According to DFT (PBE), Zn3SeTe2 in I4/mmm, #139 has a density of states N(E) averaged over approximately E_F ± 0.2 eV of 0.398 states/eV per atom.
At the optB88-vdW level, CuIn3 in C2/m, #12 shows a density of states N(E) averaged over approximately E_F ± 0.2 eV of 0.378 states/eV per atom and a ⟨v_F⟩ of 10.40 10⁵ m/s.
According to DFT (PBE), Pd2Si in P63/mmc (at 3 GPa) has a density of states N(E) averaged over approximately E_F ± 0.2 eV of 0.459 states/eV per atom.
According to rSCAN, YHg in Pm-3m has a density of states N(E) averaged over approximately E_F ± 0.2 eV of 0.805 states/eV per atom and a ⟨v_F⟩ of 4.567 10⁵ m/s.